First-principles data

| Compound | Symmetry | Case | Method | Remark | Result |
|---|---|---|---|---|---|
| PtZn2 | I4/mmm | - | rMS-RPBEl | - | calculated E_gap 0.00 eV |
| Rh2ZnIn | P4/mmm | - | r²SCAN+SOC | - | formation energy per atom -0.50 eV per atom |
| CdZrAg | P63/mmc | - | DFT-PBEsol | without LO-TO splitting | top zone-centre optical mode 224 1/cm |
| LiSrP | P-6m2 | (11-20)-plane biaxial strain: -2.4% | DFT-HSE06 | - | relative change in the (11-20) interplanar spacing 0.868 % |
| NaCl-type scandium monoselenide | - | - | DFT-HSE06 | - | DOS within ~0.2 eV of EF 0.481 states/eV per atom; avg. Fermi velocity vF 8.370 10⁵ m/s |
| LaMgGa2Al | I-4m2 | - | DFT-PBEsol | - | electrical resistivity at 300 K 29.9 micro-ohm cm |
| chalcopyrite silver gallium selenide | - | - | DFT-r2SCAN | - | lowest zone-center optical phonon frequency (negative if imaginary) 24.83 1/cm |
| Pd3WS3Se2 | Cm | - | vdW-DF-cx | doubtful: the average over energy may be far from the value at the Fermi level itself, and can even change the other way | DOS within ~0.2 eV of EF 0.459 states/eV per atom |
| Cd2Zn3Al | R-3m | at the lattice parameters of Mg2Zn3Al | N12 | - | DOS within ~0.2 eV of EF 0.334 states/eV per atom |
| two-layer pseudowollastonite (calcium metasilicate) | - | (001)-plane biaxial strain: +2% | DFT-PBEsol | - | calculated Eg^dir 4.729 eV |
| Mg6Tl2N | Fm-3m | - | r²SCAN+D3(BJ) | - | DOS within ~0.4 eV of EF 0.366 states/eV per atom |
| Sr2CaBN3 | P4/mmm | - | MACE-MPA-0 (machine-learned potential) | - | formation energy per atom -1.03 eV per atom |
| Ba2CuO4 | I4/mmm | - | DFT-HSE06 | - | cell volume per atom 14.8 Å³/atom |
| TaRu3Al2 | Cmmm | - | DFT-PBEsol | - | lowest zone-center optical phonon frequency (negative if imaginary) 114.5 1/cm; electron-phonon coupling strength λ 0.182; electronic mean free path ℓ at 300 K 19.49 nm |
| SrSnF6 | R-3 | - | SG4 | without LO-TO splitting | top zone-centre optical mode 590 1/cm |
| Ta3Te | Pm-3n | - | DFT-PBEsol | - | bulk modulus B 195 GPa |
| Sn2TeSe5S | Cm | - | r²SCAN+D3(BJ) | - | hole conductivity effective mass (directional harmonic mean) 0.646 m₀; frequency of the highest optical mode at Γ in the computed cell 281.6 1/cm; energy of mixing ΔE_mix (reference states: Sn2TeS6 and Sn2TeSe6, both in space group P-31m) 1.725 meV atom⁻¹ |
| Sc3ZrSn2 | P-4m2 | - | DFT-PBEsol | - | lowest zone-center optical phonon frequency (negative if imaginary) 82.51 1/cm; phonon-limited in-plane resistivity ρab at 300 K 58.09 micro-ohm cm; c-axis electron-phonon resistivity at 300 K 133.8 micro-ohm cm; electron-phonon coupling strength λ 0.402; electronic mean free path ℓ at 300 K 3.667 nm |
| Ru3CuAl2 | P3m1 | - | HSE12s+SOC | - | DOS within ~0.2 eV of EF 0.689 states/eV per atom |
| aluminum monosulfide | P63/mmc | - | r²SCAN+D3(BJ) | without LO-TO splitting | top zone-centre optical mode 506 1/cm |
| calcium trisulfide | Aea2 | - | SevenNet-l3i5 (machine-learned potential) | doubtful: it relaxed to a cell whose proportions differ from the given one's by over 8% | polycrystalline shear modulus in the Voigt-Reuss-Hill approximation 12.88 GPa; polycrystalline Young's modulus (Hill) 34.29 GPa; frequency of the highest optical mode at Γ in the computed cell 461.9 1/cm; Poisson's ratio (Voigt–Reuss–Hill average) 0.332; vL (polycrystal) 4.563 km/s; speed of sound (shear waves, polycrystal) 2.291 km/s |
| Ca3HfZr2Sb6 | Cm | - | PET-MAD-S 1.6 (machine-learned potential) | - | polycrystalline shear modulus in the Voigt-Reuss-Hill approximation 31.22 GPa; polycrystalline Young's modulus (Hill) 79.09 GPa; frequency of the highest optical mode at Γ in the computed cell 194.7 1/cm; energy of mixing ΔE_mix (reference states: CaZrSb2 and CaHfSb2, both in space group R3m) 0.145 meV atom⁻¹; Poisson's ratio (Voigt–Reuss–Hill average) 0.267; vL (polycrystal) 4.086 km/s |
| CsHF | C2/m | +1.5% uniaxial strain along [100] | DFT-PBEsol | - | lowest zone-center optical phonon frequency (negative if imaginary) 35.25 1/cm; average electronic part of the relative permittivity 2.181; directionally averaged long-wavelength refractive index 1.477 |
| Mg4CdZnS6 | P2/m | - | DFT-r2SCAN | - | hole conductivity effective mass (directional harmonic mean) 0.797 m₀ |
| SrAuCuGe2 | I-4m2 | (001)-plane biaxial strain: +2.25% | DFT-PBEsol | - | cell volume per atom 20.0 Å³/atom |
| In2TiF6 | C2/m | +4.5% [001]/[010] shear strain | DFT-PBEsol | - | E_strain 0.332 meV atom⁻¹; shear stress component 0.136 GPa |
| InGa3Sb2As2 | R3m | - | DFT-r2SCAN | - | calculated E_gap 0.00 eV |
| Nb3Rh | Fm-3m | - | HSEsol | doubtful | avg. Fermi velocity vF 4.116 10⁵ m/s |
| Rb2ZnCl2Br2 | I4/mmm | - | DFT (LDA) | - | cell volume per atom 27.8 Å³/atom |
| Hf2Ta3NbN6 | P-6m2 | - | DFT-PBEsol | - | cell volume per atom 10.7 Å³/atom |
| YZrB4 | P6/mmm | superlattice, 1/1 stacking | DFT-r2SCAN | - | formation energy per atom -0.86 eV per atom |
| ScInPbI6 | P312 | - | DFT (LDA) | - | Debye temperature derived from elastic moduli 101.1 K |